Formula  Case  Functional  Remark  Result
P at the Σ5 (210)[001] symmetric tilt grain boundary in bcc Mo  substituting for Mo, 1.13 solute atoms per nm²  r2SCAN  -  shortest P-Mo distance 2.44 Å; Bader charge of the P solute -1.22 e; expansion normal to the boundary, relative to the clean one -0.04 Å
non-crystalline Ga2O3  Ga atom (bonded to 4 O; 3.97 Å from the defect) at an O vacancy holding two H (charge 0; as two H on metals; the missing O was bonded to 4 Ga; nearest metals Ga at 1.8 Å, Ga at 2.1 Å, Ga at 2.2 Å, Ga at 2.3 Å and Ga at 3.2 Å)  LAK on r²SCAN geometries  such values missed their lab check; a learned potential made the glass  quadrupole coupling C_Q of ⁷¹Ga 10.9 MHz
non-crystalline Ta2O5 with 4.7 surface OH groups per square nanometer  tricarbonyl(trimethylenemethane)ruthenium adsorbed on a full inhibitor layer of (dimethylamino)trimethylsilane (bound by SiMe3(NMe2) + H* → SiC3H9* + C2H7N; 3.9 per nm²), surface cell area 1.27 nm², p = 10 Pa  transition-state theory on optB88-vdW//r²SCAN+rVV10  not checked against measurements; one patch of a glass that a learned potential made; the slab has a lower form; with estimated vibrations  log10 of the equilibrium fractional coverage by the intact molecule, ignoring reactions (250 °C) -7.5
pair of neutral B and F atoms in vacuum  lowest state found, referenced to the free atoms  scalar-relativistic Hartree-Fock  not checked against measurements  interaction energy (0.6 Å apart) 71.28 eV; interaction energy (0.7 Å apart) 33.04 eV; interaction energy (0.8 Å apart) 12.82 eV; interaction energy (0.9 Å apart) 2.376 eV; interaction energy (1 Å apart) -2.788 eV; interaction energy (1.1 Å apart) -5.102 eV
WCl6 adsorbate on the (0001) surface of α-quartz SiO2 with a geminal silanol coverage of 9.7 per nm²  molecularly adsorbed at 0.70 per nm²  r²SCAN+rVV10  -  shortest nonbonded distance from adsorbate Cl to surface H 2.91 Å; largest change in W-Cl bond length on adsorption 0.005 Å
Mg-substituted rutile TiO2 (8-f.u. supercell, 1 Mg_Ti, 1 oxygen vacancy)  coherent (110) epitaxy on MoO2, most stable of the configurations tested, P1, ideal rutile setting with a ≤ b  r²SCAN+rVV10  not checked against measurements; for one orientation of the dopants; undoped rutile TiO2 comes out much too soft; includes local shifts around the defects  mean polar displacement of Ti along a 0.021 Å; mean polar displacement of Ti along b 0.023 Å; mean polar displacement of Ti along c 0.069 Å
gas-phase reaction Al(N(CH3)2)2F → AlH(N(CH3)2)F + CH3NCH2  -  transition-state theory on CCSD(T)//PBE0-D3(BJ) with Lindemann falloff  the same calculation in ωB97M-V missed its lab check on main-group rates  log10 of the rate constant in s⁻¹ (300 °C, in 100 Pa of N2) -2.8
amorphous indium gallium zinc oxide (In:Ga:Zn = 2:3:1 in atomic ratio) with interstitial oxygen  at a site where it rests at charge 0 as a peroxide ion, with O bonded to In at 2.12 Å, In at 2.19 Å, and O bonded to Ga at 2.00 Å, Ga at 2.03 Å, Fermi level at the conduction band minimum, against ½O2  r2SCAN  a learned potential made the glass; not checked against measurements, and a related check on crystals missed; a single hole may be bound too weakly; one site in one model  formation energy (charge -1) 0.07 eV
Ge-centred dangling bond with Si₂Ge back-bonds near the SiO2/Si0.5Ge0.5(001) interface with Si0.5Ge0.5 at its own relaxed lattice constant  0.9 Å into the Si0.5Ge0.5 from interface 1, total charge 0, reaction: Ge• + H2O → Ge-OH + H  r2SCAN  one path at one site in one model; the released atom ends up bonded, not free; not checked against measurements  energy of the initial state relative to the neutral dangling bond alone and H2O in the gas -0.15 eV; energy of the transition state relative to the neutral dangling bond alone and H2O in the gas 0.78 eV
3C-SiC  chlorine substituting for carbon  HSE06  -  zero phonon line (hole capture at charge +2) 1.39 eV; relaxation energy (hole capture at charge +2) 0.12 eV; emission peak if radiative (hole capture at charge +2) 1.27 eV; emission width at 300 K (hole capture at charge +2) 0.19 eV
O vacancy holding one H in amorphous In-Zn oxide (In:Zn = 1:3)  Zn–H–Zn bridge in charge state +1, bonds of 1.60 and 1.82 Å, min. H···O separation 2.67 Å  r2SCAN  a learned potential made the glass; this method's wavenumbers just missed their lab check  highest harmonic wavenumber of H 1594 cm-1; Bader charge of H -0.42 e
cubic diamond (C)  oxygen at a substitutional site, net charge: -1, unpaired electrons: 1, free-carrier scattering omitted  HSE06 (partly with r²SCAN force constants) + T-matrix and Boltzmann transport  the same calculation in r2SCAN missed its lab check on dopants that give free carriers; leaves out scattering by the defect's spin or reorientation; rough, as its spin state depends on the k-points  threshold defect concentration (lowering the lattice thermal conductivity at 300 K by 10%) 1.8e+18 cm⁻³; threshold defect concentration (lowering the lattice thermal conductivity at 300 K by 50%) 2.6e+19 cm⁻³
bare Ru(0001)  surface Ru atom (bonded to H and 9 Ru; level with the adsorbate-free surface's top heavy atom; one of 2 alike) beside reacted HexSH (split into C6H13S (on Ru) and H (on Ru)), coverage 0.99 per nm²  r²SCAN+rVV10  other products may be lower  bond length Ru-H 1.91 Å; shortest bond length Ru-Ru 2.57 Å; longest bond length Ru-Ru 2.74 Å
adsorbate-free amorphous HfO2  etch step *OH + *OH → *O + H2O(g) (H2O forming from OH and a neighbouring OH; once the site has reacted with 2 HF), periodic surface cell, 1.19 nm² in area  transition-state theory on HSE06-D3(BJ)//r²SCAN+rVV10  not checked against measurements; one patch of a glass that a learned potential made; the initial surface may have a lower form; the products lie above the transition state  log10 of the rate constant of crossing the barrier in s⁻¹ (25 °C) -14.0; log10 of the rate constant of crossing the barrier in s⁻¹ (250 °C) -2.3; log10 of the rate constant of crossing the barrier in s⁻¹ (600 °C) 4.0
Al(N(CH3)2)Cl* on Al/Rh-terminated RhAl(110)  -  rev-vdW-DF2  -  net Bader charge on the adsorbate 0.32 e; work function change on adsorption (one adsorbate per 1.01 nm²) -0.10 eV; highest harmonic wavenumber of the adsorbate 2983 cm-1
gas-phase elimination of atomic hydrogen from W(O)H2⁺ yielding W(O)H⁺  -  ωB97M-V//ωB97X-D3(BJ)  not checked against measurements  dissociation energy at 0 K 2.85 eV